formula & functional & remark & log10 of the desorption rate constant in s⁻¹ (200 °C) & log10 of the desorption rate constant in s⁻¹ (300 °C) & log10 of the desorption rate constant in s⁻¹ (400 °C) \\
\hline
TaCl5 adsorbed on the N-terminated (10-11) surface of ε-TaN & detailed balance with unit sticking on RPBE//rev-vdW-DF2 & the same calculation in rev-vdW-DF2 missed its lab check on binding energies & -5.2 & -1.3 & 1.4 \\
C2H4/Mo(111) & detailed balance with unit sticking on RPBE//rev-vdW-DF2 & the same calculation in rev-vdW-DF2 missed its lab check on binding energies & 8.1 & 9.6 & 10.6 \\